We ran rev-vdW-DF2 on CH2NH2* dissociation into CH2* and NH2* on Ru(10-11) (remark: this method missed its lab check) and found that its activation barrier from the adsorbed reactant is 1.07 eV.